Simulation summary

r2SCAN run on Ta-Mo compound Ta2Mo3 (I4/mmm) finished: total magnetic moment per atom = 0.00 μ_B/atom
r2SCAN run on scandium nickel silicide (Sc3Ni2Si3) (Cmcm) finished: formation energy = -0.90 eV atom⁻¹
r2SCAN run on Er-Ag-Ga compound Er3Ag2Ga9 (Immm) finished: bulk elastic modulus = 86 GPa
HSE06 run on copper iron gallium telluride (CuFe2GaTe4) (I-42m) finished: theoretical direct band gap = 1.80 eV